Calculated properties

| crystal | symmetry | theory | result |
|---|---|---|---|
| Ag₂MnTlF₇ | Imma, no. 74 | PBE+U | ΔH_f -2.04 eV per atom |
| SnGe₂ | C2/m, no. 12 | DFT (PBEsol) | lattice parameter a 13.95 angstrom; b lattice parameter 4.218 angstrom; unit cell dimension c 5.983 angstrom; calculated density 5.504 g/cm3; nearest-neighbor distance averaged over all atoms 2.519 angstrom; conventional unit cell angle β 115.1 ° |